Calculated properties

When N_S in Ca3SeS2 (P-3m1) is calculated with r2SCAN with HSE06 band edges, the photoluminescence linewidth at 300 K for recombination of a conduction-band electron with the defect in charge state 0 is 0.51 eV.

We ran DFT (r2SCAN) on the (013) surface of La5N4F (Immm) (ending in half a plane of La over F) and found that its WF is 2.72 eV.